First-principles data

H–H bond cleavage (H₂* → 2 H*) on Mo(321) at a Cp precoverage of 2.4 per nm², lateral cell area: 1.67 nm² / harmonic transition-state theory on r2SCAN+rVV10//rev-vdW-DF2 (remark: the same calculation in rev-vdW-DF2 missed its lab check on clean surfaces' barriers; the layer has a lower arrangement that the search missed) / log10(k_f/s⁻¹) at 200 °C: 12.1 / log10(k_f/s⁻¹) at 300 °C: 12.3 / log10(k_f/s⁻¹) at 400 °C: 12.4 / log10 of the reverse rate coefficient in s⁻¹ per surface site at 300 °C, for unit coverages of the reacting species: 3.9 / common logarithm of the reaction probability per surface collision from the gas phase at 300 °C, layer blocking not included: 0.0
scission of Zr(C₂H₄)F₃* into ZrF₃* and C₂H₄* on Al-terminated ZrAl₃ (110) in the D0₂₃ (ZrAl3-type) structure / harmonic transition-state theory on r2SCAN+rVV10//rev-vdW-DF2 (remark: the same calculation in rev-vdW-DF2 missed its lab check on barriers; the saddle has no imaginary mode on a rigid slab) / log10(k_f/s⁻¹) at 200 °C: -0.6 / log10(k_f/s⁻¹) at 300 °C: 1.9 / log10(k_f/s⁻¹) at 400 °C: 3.6 / log10 of the reverse rate coefficient in s⁻¹ per surface site at 300 °C, for unit coverages of the reacting species: 7.3
the reaction Ru(tmm)(CO)3* + O* → Ru(CH2C(CH)CH2)(CO)3* + OH* on Ru(10-15) precovered with 8.9 O per nm², 1.69 nm² cell, tmm: trimethylenemethane / harmonic transition-state theory on r2SCAN+rVV10//rev-vdW-DF2 (remark: the same calculation in rev-vdW-DF2 missed its lab check on clean surfaces' barriers; the layer rearranges into a higher form than its reference, and a lower one may exist; an adsorbed state may be short-lived; the layer rearranges into a lower form than its reference; the layer has a lower arrangement that the search missed; the barrier may be far too high, as the path may not begin at the reactant's lowest pose; the search may have missed a lower arrangement of the layer; may be too fast, as any rise to the separated fragments isn't counted) / log10 of the forward rate constant in site⁻¹ s⁻¹ at 200 °C and unit coverages: -4.8 / log10 of the forward rate constant in site⁻¹ s⁻¹ at 300 °C and unit coverages: -1.6 / log10 of the forward rate constant in site⁻¹ s⁻¹ at 400 °C and unit coverages: 0.7
the reaction Rh(acac)2* + H* → Rh(acac)* + Hacac* on Rh(100), Hacac: acetylacetone (enol), acac: acetylacetonate / harmonic transition-state theory on optB88-vdW//rev-vdW-DF2 (remark: the same calculation in rev-vdW-DF2 missed its lab check on barriers; the saddle is only one stage's, and another may be higher; DFT didn't follow the whole path) / log10 of the forward rate constant in site⁻¹ s⁻¹ at 200 °C and unit coverages: 1.7 / log10 of the forward rate constant in site⁻¹ s⁻¹ at 300 °C and unit coverages: 3.7 / log10 of the forward rate constant in site⁻¹ s⁻¹ at 400 °C and unit coverages: 5.2 / log10 of the reverse rate coefficient in s⁻¹ per surface site at 300 °C, for unit coverages of the reacting species: 3.8
decomposition of adsorbed SiH₂I₂ to adsorbed SiH₂I and adsorbed I on silicon-terminated tetragonal MoSi₂(112) with 5.6 preadsorbed iodine atoms per square nanometer, lateral cell area: 1.24 nm² / harmonic transition-state theory on rev-vdW-DF2 (remark: this method missed its lab check on clean surfaces' barriers; the surface itself rearranges; the barrier may be far too high, as the path may not begin at the reactant's lowest pose; the layer rearranges into a higher form than its reference, and a lower one may exist; the search may have missed a lower arrangement of the layer) / log10(k_f/s⁻¹) at 200 °C: -0.7 / log10(k_f/s⁻¹) at 300 °C: 1.5 / log10(k_f/s⁻¹) at 400 °C: 3.1
dissociation step *CH₂CH₂C(O)CHCCCH → *CH₂CH₂CO + *CHCCCH on the (100) facet of Ir / harmonic transition-state theory on optB88-vdW//rev-vdW-DF2 (remark: the same calculation in rev-vdW-DF2 missed its lab check on barriers; close to its periodic image, so may depend on the cell's size; the barrier may be too low, as DFT didn't follow the whole path) / log10(k_f/s⁻¹) at 200 °C: 5.3 / log10(k_f/s⁻¹) at 300 °C: 6.6 / log10(k_f/s⁻¹) at 400 °C: 7.6 / log10 of the reverse rate coefficient in s⁻¹ per surface site at 300 °C, for unit coverages of the reacting species: 1.6
Al(Me-amd)Cl₂(ads) → AlCl₂(ads) + Me-amd(ads) on Al-terminated NiAl(100), Me-amd: N,N'-dimethylacetamidinate / harmonic transition-state theory on r2SCAN+rVV10//rev-vdW-DF2 (remark: the same calculation in rev-vdW-DF2 missed its lab check on barriers) / log10(k_f/s⁻¹) at 200 °C: 5.0 / log10(k_f/s⁻¹) at 300 °C: 6.6 / log10(k_f/s⁻¹) at 400 °C: 7.7 / log10 of the probability of reaction per surface impingement from the gas at 300 °C: 0.0
reaction SiH3N(CH3)2* → N(CH3)2* + SiH3* on Si-terminated CoSi2(111) precovered with 3.6 N(CH3)2 per nm², lateral cell area: 1.12 nm² / harmonic transition-state theory on RPBE//rev-vdW-DF2 (remark: the barrier may be too high, as the path starts above the reactants' lowest state; the layer rearranges into a higher form than its reference, and a lower one may exist; the path may rise further; a lower path may have been missed; only an estimate, as no saddle converged; may be too fast, as any rise to the separated fragments isn't counted; the reactant is unbound in this method, so this means little) / log10(k_f/s⁻¹) at 200 °C: -15.5 / log10(k_f/s⁻¹) at 300 °C: -10.8 / log10(k_f/s⁻¹) at 400 °C: -7.6
fragmentation of surface-bound SiF₃CH₃ into CH₃ and SiF₃ adsorbates on NiSi(010) (Ni and Si in the terminating layer, unit cell edges b < a < c) / harmonic transition-state theory on RPBE//rev-vdW-DF2 (remark: only an estimate, as no saddle converged; the reactant is unbound in this method, so this means little) / log10(k_f/s⁻¹) at 200 °C: -4.5 / log10(k_f/s⁻¹) at 300 °C: -1.8 / log10(k_f/s⁻¹) at 400 °C: 0.1
reaction H2* → 2 H* on Ru/Si-terminated CsCl-type RuSi(110) precovered with 14.4 H per nm², lateral cell area: 0.97 nm² / harmonic transition-state theory on r2SCAN+rVV10//rev-vdW-DF2 (remark: the same calculation in rev-vdW-DF2 missed its lab check on clean surfaces' barriers; getting through the layer probably has a higher barrier) / log10(k_f/s⁻¹) at 200 °C: 12.0 / log10(k_f/s⁻¹) at 300 °C: 11.6 / log10(k_f/s⁻¹) at 400 °C: 11.3 / log10 of the reverse rate coefficient in s⁻¹ per surface site at 300 °C, for unit coverages of the reacting species: 12.1 / common logarithm of the reaction probability per surface collision from the gas phase at 300 °C, layer blocking not included: -0.4
reaction Ti(C6H6)* → Ti(cyclo[CCHCHCHCHCH])* + H* on Si/Ti-terminated Ti5Si3(0001) / harmonic transition-state theory on r2SCAN+rVV10//rev-vdW-DF2 (remark: the same calculation in rev-vdW-DF2 missed its lab check on barriers; run without spin, with rev-vdW-DF2's change with spin added; the program warned about an electronic state) / log10(k_f/s⁻¹) at 200 °C: 5.4 / log10(k_f/s⁻¹) at 300 °C: 6.8 / log10(k_f/s⁻¹) at 400 °C: 7.8 / log10 of the reverse rate coefficient in s⁻¹ per surface site at 300 °C, for unit coverages of the reacting species: -0.4
the reaction cyclo[CCHCH2CH2CHCHCH2CH]* + O* → cyclo[CCH2CH2CHCCHCH2CH]* + OH* on Pt(111) / harmonic transition-state theory on r2SCAN+rVV10//rev-vdW-DF2 (remark: the same calculation in rev-vdW-DF2 missed its lab check on barriers) / log10 of the forward rate constant in site⁻¹ s⁻¹ at 200 °C and unit coverages: -0.6 / log10 of the forward rate constant in site⁻¹ s⁻¹ at 300 °C and unit coverages: 1.7 / log10 of the forward rate constant in site⁻¹ s⁻¹ at 400 °C and unit coverages: 3.4 / log10 of the reverse rate coefficient in s⁻¹ per surface site at 300 °C, for unit coverages of the reacting species: -0.2